Simulation summary

With r2SCAN, we obtain for monoclinic Li2HfSe3 (No. 12) a bulk modulus B of 43 GPa. Calculations on the (0001) face of trigonal ReTc3O (No. 164) with r2SCAN yield a workfunction of 7.3 eV. Calculations on the (110) face of tetragonal LaCuSb2 (No. 139) with r2SCAN yield a specific surface energy of 0.8 J/m². With r2SCAN+rVV10, we obtain for Cd4GeSi3SbAs7 (P1) a bulk modulus B of 66 GPa. With HSE06, we obtain for cubic Ba2MgUO6 (No. 225) a theoretical energy gap of 3.9 eV. With r2SCAN, we obtain for tetragonal FeGaN2 (No. 122) a density ρ of 5.63 g/cm³, an energy relative to competing phases of 61 meV/atom and an atomisation energy per atom of 4.61 eV per atom. Calculations on triclinic Cu2TiCl6 (No. 2) with r2SCAN+rVV10 yield a bulk modulus B of 31 GPa. With QSGW with the vertex, we obtain for monoclinic SrBiTiO3F3 (No. 7) a fundamental gap from vertex-corrected quasiparticle self-consistent GW of 5.82 eV and a minimum direct band gap from QSGW with vertex corrections of 5.83 eV. With HSE06, we obtain for tetragonal SnTe (No. 87) a theoretical energy gap of 0.8 eV. In experiments on SnTe (rock-salt, Fm-3m), the band gap is 0.3 eV (0 K, direct). With r2SCAN, we obtain for BeGeSi29N40 (Pm) an energy relative to competing phases of 40 meV/atom. Calculations on the neutral In vacancy (V(In)) in rhombohedral Rb12Sc3In11O26 (No. 146) with r2SCAN yield a vacancy-induced change in total magnetic moment of 1 μ_B. With r2SCAN, we obtain for orthorhombic ZrGe (No. 63) a cell volume per atom of 19 Å³/atom.